First-principles data

Compound & Case & Method & Length of the shortest adsorbate-to-surface C-Ru bond [Å] & Maximum change in C–F bond length upon adsorption [Å] \\
\hline
Ru(0001) with adsorbed CF and no other surface species or termination layer & adsorbed without dissociation, 0.99/nm² & r2SCAN+rVV10 & 2.01 & 0.059 \\